DFT results

Mn2GeC (P6_3/mmc) / r²SCAN / ε2^inter(0.5 eV) 15 / ε2^inter(0.75 eV) 38 / ε2^inter(1 eV) 36 / ε2^inter(1.25 eV) 31 / ε2^inter(1.5 eV) 33 / ε2^inter(2 eV) 29